Calculated properties

Cu2ZrF6 (space group P-31m); HSE06+D3; volume per atom 13.2 Å³ per atom